When chalcopyrite BeSiAs2 (I-42d) is calculated with GGA-PBEsol, the hole mass (harmonic mean over directions) is 0.218 m_e.
When Fe<sub>2</sub>Ru<sub>3</sub>Ni<sub>3</sub> (Pmmm, orthorhombic) (at the lattice parameters of Fe<sub>2</sub>Co<sub>3</sub>Ni<sub>3</sub>) is calculated with GGA-PBEsol, the mean distance to the nearest neighbour is 2.448 Å and the mean distance from the Ru site to its 12 nearest neighbours is 2.470 Å.
When YAlO<sub>3</sub> (Imma, orthorhombic) (-1% (001) biaxial strain) is calculated with GGA-PBEsol, the mean electron effective mass is 0.78 m_e.
When Bi<sub>4</sub>PO<sub>4</sub>I (C2/m, monoclinic) is calculated with SevenNet-l3i5 (machine-learned potential), the lowest optical phonon at the zone centre (negative if imaginary) is 25.36 cm⁻¹.